Task: estimate the PBE0-D3(BJ)/SMD//B3LYP-D4 with 12 explicit outer waters result for the formation of neutral [Pd(C$_{2}$O$_{4}$)(H$_{2}$O)$_{2}$] plus H$_{2}$O and H⁺ from the [Pd(C$_{2}$HO$_{4}$)(H$_{2}$O)$_{3}$]⁺ cation in water (ligand, in any protonation state: oxalate) (remark: the same calculation in ωB97M-V/SMD missed its lab check; the method's mean absolute error on like measurements is 2.2 log units).
Answer: pK_a at 25 °C -4.4